DFT results

| Formula | Case | Functional | Remark | Result |
|---|---|---|---|---|
| reaction Mo(CH2CHCH2)Cp(CO)2* → MoCp(CO)2* + CH2CHCH2* on Mo(321) precovered with 10.8 NH per nm² | 1.67 nm² cell | harmonic transition-state theory on r2SCAN+rVV10//rev-vdW-DF2 | the same calculation in rev-vdW-DF2 missed its lab check on clean surfaces' barriers; only an estimate, as no saddle converged; may be too fast, as any rise to the separated fragments isn't counted | log10 of the reaction probability per collision from the gas (300 °C, if the layer doesn't block it) -8.9 |
| (CH3)2NNH2* dissociation into CH3N(CH2)NH2* + H* on the Rh(111) surface at an acac coverage of 1.9 nm⁻² | 1.57 nm² cell, acac: acetylacetonate | harmonic transition-state theory on optB88-vdW//rev-vdW-DF2 | the same calculation in rev-vdW-DF2 missed its lab check on clean surfaces' barriers; the barrier may be too high, as the path starts above the reactants' lowest state; any barrier to entering the layer is left out; may be too fast, as any rise to the separated fragments isn't counted | log10 of the reaction probability per collision from the gas (300 °C, if the layer doesn't block it) 0.0 |
| the reaction RuOF4* → RuF4* + O* on Ru(0001) precovered with 13.8 Al per nm² | 1.02 nm² cell | harmonic transition-state theory on optB88-vdW//rev-vdW-DF2 | the same calculation in rev-vdW-DF2 missed its lab check on clean surfaces' barriers; no saddle, as the path falls straight to the products; may be too fast, as any rise to the separated fragments isn't counted; further bonds break past the saddle | log10 of the reaction probability per collision from the gas (300 °C) 0.0 |
| the reaction HCOOH* → COOH* + H* on Ir(111) precovered with 2.9 CH2CHCH2 per nm² | 1.03 nm² cell | harmonic transition-state theory on r2SCAN+rVV10//rev-vdW-DF2 | the same calculation in rev-vdW-DF2 missed its lab check on clean surfaces' barriers; any barrier to entering the layer is left out | log10 of the reaction probability per collision from the gas (300 °C, if the layer doesn't block it) -3.1 |